amorphous InGaZnO4 of low density (5.24 g/cm³), Zn atom (neighbours O at 1.93, 1.96, 2.05 and 2.18 Å; nearest metal Ga at 2.78 Å; 3.12 Å from the defect) at interstitial H (charge +1; as a hydroxyl; nearest metals In at 2.6 Å, In at 2.7 Å, Ga at 3.0 Å, Ga at 3.1 Å and Zn at 3.1 Å)
functional: LAK on r2SCAN geometries
remark: such values missed their lab check; a learned potential made the glass
C_Q(⁶⁷Zn): -29.9 MHz
η_Q: 0.49

one added water molecule (whole or as two hydroxyls) in amorphous In-Ga-Zn oxide (In:Ga:Zn = 1:3:6)
functional: HSE06 (relaxed in HSE06)
remark: a learned potential made the glass; not checked against measurements, and a related check on crystals missed
standard deviation over sites beside voids of the energy as two hydroxyls less that as the whole molecule: 0.36 eV

gas-phase reaction AlCl2(NH2) → AlCl(NH2) + Cl
functional: ωB97M-V//PBE0-D3(BJ)
remark: not checked against measurements
reaction enthalpy for bond cleavage at 298 K: 504.7 kJ/mol
ΔG_r at 298 K and 1 bar: 463 kJ/mol
ΔG_r at 500 K and 1 bar: 435 kJ/mol
ΔG_r at 700 K and 1 bar: 407 kJ/mol

bare W(110), reaction WCl5 → WCl5* (between the inhibitors) at a full inhibitor layer of butanethiol (bound by BuSH → C4H9* + S* + ½ H2; 2.7 per nm²), 1.48 nm² cell, gas at 10 Pa
functional: transition-state theory on r2SCAN+rVV10
remark: not checked against measurements; from a constrained structure, not a true saddle; the adsorbed precursor is ionized, so this holds only at about one per cell; the inhibitors move aside, over an unknown barrier; the top may be a constrained point on the way into the layer; with estimated vibrations
lg(A/s⁻¹) for the forward reaction of the adsorbed reactant, T = 400 °C: 12.2
log10 of the surface reaction rate constant relative to the adsorbed state, k in s⁻¹, T = 400 °C: 10.2

amorphous Y2Si2O7, reaction Si-O + H2O → Si-OH + H-O of one molecule with one Si-O bond, at one 1.62 Å bond picked for a low transition state, with the attacked Si bonded to 4 O, and the leaving O to 1 Si and 2 Y at angles of 94° and 126° to the bond, in the product
functional: r2SCAN+rVV10
remark: a learned potential made the glass; other bonds change too; the attacked bond doesn't fully break
atoms-in-molecules (AIM) charge on the Si undergoing attack: 3.23 e
AIM charge on the departing oxygen atom: -1.46 e
AIM charge on the oxygen atom from the reactant molecule: -1.44 e
net Bader charge on the transferring H: 0.64 e

gaseous HOI, name: hypoiodous acid
functional: ωB97X-D3(BJ)
ZPVE: 0.347 eV

HCl attack on a GaCl₂(H₂O)-AsH₂ cluster representing GaAs with Ga–As bond rupture in aqueous medium, extra explicit H2O: 3, etchant: 1 mol/L, preassociated, pathway: metal binds incoming ligand first
functional: ωB97M-V/C-PCM//B3LYP-D4
remark: this method missed its lab check; the metal has fewer neighbors than in many solids, so may react far more easily than its film; the metal may hold too few waters; ωB97M-V's barriers on metals are below measured ones
ΔG‡(25 °C, largest rise from reactants or any earlier minimum): 53.3 kJ/mol
per-bond log10 TST rate (rate in s⁻¹) for 1 M preassociated etchant at T = 25 °C: 3.4

bare Si₀.₅Ge₀.₅(100) slab with surface dimers buckled in a p(2 × 2) pattern, C atom (bonded to 2 C and O) of intact adsorbed hexafluoroacetylacetone (enol), 0.82 nm⁻² coverage
functional: r2SCAN ΔSCF on r2SCAN+rVV10 geometries
remark: not checked against measurements; one random arrangement of the alloy; less sure, as electrons probably drifted into a level that the hole pulls down
C 1s binding energy shift relative to C bonded to O and 2 C in gas-phase Hhfac (heavy-atom neighbors at 1.23, 1.43 and 1.54 Å): -2.97 eV
final-state (screening) part of the C 1s shift (relative to C bonded to O and 2 C in gaseous Hhfac, 1.23, 1.43 and 1.54 Å from its heavy neighbours): -2.14 eV

β-Si₃N₄(0001) surface with 6.0 NH₂ groups and 6.0 NH groups per nm², etch step (*N)2TiF2 + H2O(g) → (*N)TiF2(OH) + *NH (H2O breaking the Ti-N back bond; once the site has reacted with 1 HF; Ti in place of the reacting Si atom; the site also has a dative bond to *NH2), 1.50 nm² surface cell
functional: r2SCAN+rVV10
remark: charges from the smooth valence density
total Bader charge of the gas-derived atoms at the transition state: -0.09 e
summed Bader partial charge of the atoms supplied by the gas (after reaction, before product desorption): -0.15 e

Ge_Sn point defect in suspended monolayer 1T-SnSe₂
functional: r2SCAN+rVV10 with spin–orbit coupling
remark: such values missed their lab check
ε(+2/0) − E_v: -0.27 eV
E_c − ε(+2/0): 1.35 eV
vacuum-referenced (+2/0) charge transition level: -6.57 eV

wurtzite GaN with Zn on 12.5% of the cation sites and Mo on 4.17% of the cation sites, stress-free, one quasi-random Ga40Zn6Mo2N48 cell
functional: r2SCAN+rVV10
remark: not checked against measurements
ε_11^S (static, ⊥ c): 11.21
ε_33^S (static): 13.22

indium gallium oxide (amorphous, 1 In per 1 Ga), O atom (bonded to 1 In and 2 Ga at 1.80 to 2.05 Å), pristine, quenched model 1
functional: r2SCAN with semicore states
remark: such values missed their lab check; a learned potential made the glass
nuclear quadrupole coupling constant C_Q of ¹⁷O: 5.74 MHz

SiI₂CH₃(ads) → CH₃(ads) + SiI₂(ads) on TaSi₂(101̄2) with Si termination
functional: r2SCAN+rVV10//rev-vdW-DF2
remark: the same calculation in rev-vdW-DF2 missed its lab check
intrinsic activation energy of the surface step, from the adsorbed reactant: 1.02 eV

interstitial Ca in amorphous SiBCN containing 8% H, +2 charge state, Fermi level at the middle of the gap, averaged over supercells using the most stable site in each
functional: r2SCAN+rVV10 on r2SCAN geometries
remark: not checked against measurements; the glass is a bond-switching model; the guest binds to a flaw of the glass in some cells; the glass settled further in some cells
solution energy referenced to bulk Ca: -1.80 eV
dissolution energy with respect to a free Ca atom: -4.04 eV

pristine Ru(0001) compared to a-HfO₂ with a surface OH density of 6.7 per nm², initial uptake of HfI4 after the inhibitor acetylacetone (enol) (100 Pa; a full layer wherever it stays), p_precursor = 10 Pa
functional: transition-state theory on r2SCAN+rVV10 (no better than guessing on published processes)
remark: this method missed its lab check on sticking probabilities; first steps on ideal surfaces, not a film's selectivity; one patch of a glass that a learned potential made; this approach missed its lab check on selectivity; uptake on HfO2 is rough; uptake on Ru(0001) is rough
log10 of the uptake selectivity for Ru(0001) over HfO₂ (ratio of rates) at 150 °C: 13.0
log10 of the uptake selectivity for Ru(0001) over HfO₂ (ratio of rates) at 250 °C: 11.6
log10 of the uptake selectivity for Ru(0001) over HfO₂ (ratio of rates) at 350 °C: 9.9

Ti at Hf's lattice site in an m-HfO₂(010) stack between TiN(001) electrodes, distance to the outermost electrode plane 3.3 Å, interface 1, in HfO₂ (monoclinic), coordination 7 O, sheet density 9.4×10¹³ cm⁻²
functional: PBEsol
remark: one site in one model; includes another atom's leaving its site; includes a wider rearrangement of the stack; not checked against measurements
formation energy at the electrode's Fermi level (against hcp Ti and hcp Hf): 1.05 eV

CH₃C(CH₂)(CH₃)NH₂/Rh(111) adsorption system
functional: rev-vdW-DF2
remark: this method missed its lab check
formation energy E_f with respect to gaseous CH₄, NH₃ and H₂: 1.66 eV

gas-phase electron-impact dissociative ionization e + BOCl → BO⁺ + Cl + 2e
functional: B2GP-PLYP-D3(BJ)//ωB97X-D3(BJ)
remark: not checked against measurements
thermodynamic energy threshold E_thr at 0 K: 18.15 eV

reaction H2* + I* → HI* + H* on Si-terminated TiSi(210) (axes b < c < a)
functional: rev-vdW-DF2
remark: not checked against measurements
energy change of the surface reaction, each species adsorbed on its own: 1.05 eV

4-atom Cu cluster on Ru(0001), with a full layer of H in fcc hollows, prior to any reaction with the substrate
functional: RPBE
remark: the same calculation in r2SCAN+rVV10 missed its lab check; rests on an intact structure that is metastable against reacting with the surface
energy of the heaped or upright form less the flat-lying form: -0.38 eV

gaseous HfCpBr3, name: tribromo(cyclopentadienyl)hafnium
functional: ωB97M-V without VV10//ωB97X-D3(BJ)
net dipole moment: 4.29 D

the gas-phase reaction MoF6 + NH3 → MoF5(NH2) + HF
functional: transition-state theory on PBE0-D3(BJ)
remark: not checked against measurements; the barrier from the reactants' complex may be much higher
log10(k′/s⁻¹), with k′ the pseudo-first-order rate constant at 100 Pa co-reactant and 200 °C: -4.8
log10(k′/s⁻¹), with k′ the pseudo-first-order rate constant at 100 Pa co-reactant and 300 °C: -3.5
log10(k′/s⁻¹), with k′ the pseudo-first-order rate constant at 100 Pa co-reactant and 400 °C: -2.5

oxidative addition RhCl₃(g) + H₂(g) → RhH₂Cl₃(g)
functional: r2SCAN-D4//ωB97X-D3(BJ)
remark: the same calculation in ωB97M-V missed its lab check on activation energies; a ground state's spin is unsure; one step's saddle wasn't found in DFT; a far lower saddle may exist
enthalpy of the singlet transition state for step 2 of 2 relative to the separated reactants at 298 K: -5.2 kJ/mol

the reaction CCHCHC(C)O* → CCHCHCC* + O* on Ir(211)
functional: r2SCAN+rVV10//rev-vdW-DF2
remark: not checked against measurements
energy change of the surface reaction, each species adsorbed on its own: -0.25 eV